DFT results

| crystal | symmetry | system | method | result |
|---|---|---|---|---|
| LiZnPO4 (lithium zinc phosphate) | Pnma, No. 62 | - | PBEsol | D_calc 3.937 g/cm3; mean nearest-neighbor separation 1.696 angstrom; lattice parameter along the a axis 10.14 angstrom; unit-cell edge length b 5.920 angstrom; cell parameter along the c axis 4.702 angstrom; ⟨dNN⟩ (Zn site, 6-fold coordination) 2.115 angstrom |
| Ge3Si | P-4m2, No. 115 | +2% uniaxial strain along [001] | GFN1-xTB (tight binding) | V/N 24 Å³ per atom |